Computed values

* PbPdMgLi (F-43m, no. 216): DFT-PBEsol (remark: without LO-TO splitting) highest-frequency Γ mode without LO–TO splitting 316 cm⁻¹